First-principles data

| Formula | Space group | Theory | Result |
|---|---|---|---|
| Ca2TcAs2 | Ibam | r²SCAN | theoretical density 4.51 g/cm³; energy of cohesion 4.10 eV per atom |
| MgMn3Ni3Ir | R-3m, #166 | r²SCAN | theoretical density 8.83 g/cm³; energy relative to the most stable decomposition products 31 meV per atom; energy of cohesion 4.36 eV per atom; density of states at the Fermi energy 0.23 per eV per atom |
| ThTi2H6 | R-3m, #166 | GGA-PBEsol | theoretical density 7.04 g/cm³; density of states at the Fermi energy 0.33 per eV per atom |
| MgMnAlO4 | Imma, #74 | r2SCAN+U | theoretical density 3.98 g/cm³; energy relative to the most stable decomposition products 28 meV per atom |